Calculated properties

compound, system, theory, Ru-O bond length (bond that breaks during the reaction) [Å], Ru–O Mayer BO (bond cleaved in the reaction), H-Si bond length (bond that breaks during the reaction) [Å], H–Si Mayer BO (bond cleaved in the reaction), Ru–Si separation for the bond created by the reaction [Å], Mayer bond index of the Ru-Si bond that the reaction creates
the product complex of the gas-phase silylation Ru(acac)2(CO)2 + SiH2Cl2 → Ru(SiHCl2)(acac)(CO)2 + Hacac, "singlet; Hacac: acetylacetone (enol), acac: acetylacetonate", ωB97X-D3(BJ), 2.31, 0.17, 5.30, 0.00, 2.29, 1.03